{"formula": "Hf4VFe5", "sg": "P4/mmm", "xc": "DFT (r2SCAN)", "CIE L*": 76, "CIELAB a*": 0.00, "color parameter b*": 2, "CIE 1976 a,b chroma": 2}
{"formula": "In3Ca2Ge2", "sg": "#65", "xc": "DFT (r2SCAN)", "CIE L*": 85, "CIELAB a*": 0.00, "color parameter b*": 7, "CIE 1976 a,b chroma": 7}
{"formula": "Ir12YB6", "sg": "#166", "xc": "DFT (r2SCAN)", "CIE L*": 81, "CIELAB a*": 0.00, "color parameter b*": 2, "CIE 1976 a,b chroma": 2}
{"formula": "Ga4Rh5Ti", "sg": "#123", "xc": "DFT (r2SCAN)", "CIE L*": 75, "CIELAB a*": -2, "color parameter b*": 2, "CIE 1976 a,b chroma": 3}
{"formula": "Au2Nb3", "sg": "#139", "xc": "DFT (r2SCAN)", "CIE L*": 82, "CIELAB a*": 0.00, "color parameter b*": 7, "CIE 1976 a,b chroma": 7}
{"formula": "GaIrSc", "sg": "#189", "xc": "DFT (r2SCAN)", "CIE L*": 71, "CIELAB a*": 3, "color parameter b*": -11, "CIE 1976 a,b chroma": 11}
{"formula": "Pd4YAs2", "sg": "#136", "xc": "DFT (r2SCAN)", "CIE L*": 77, "CIELAB a*": 4, "color parameter b*": 7, "CIE 1976 a,b chroma": 8}
{"formula": "CuNi3Nb2", "sg": "#194", "xc": "DFT (r2SCAN)", "CIE L*": 84, "CIELAB a*": 0.00, "color parameter b*": 6, "CIE 1976 a,b chroma": 6}